Computed values

monoclinic hafnium oxide, V<sub>O</sub>–Nb<sub>Hf</sub>, oxygen site having 4 hafnium neighbours, mean distance 2.20 Å, excess of spin-up over spin-down worth 1 μB at charge -2 and 2 μB at charge -3, charge -3 relaxed to a metastable form by r²SCAN (remark: one charge would lose its carrier to a band; the host also self-traps holes; such energies were too low in their lab check) → vertical transition energy for radiative hole capture, initial charge state -3 4.10 eV